With r²SCAN, we obtain for HgPbSeTe in R3m (at 0.5 GPa) an atomic volume of 28.8 A^3/atom.
With r²SCAN+D3(BJ), we obtain for Mo2Re2SSe7 in P3m1 (at 6 GPa) an atomic volume of 18.2 A^3/atom.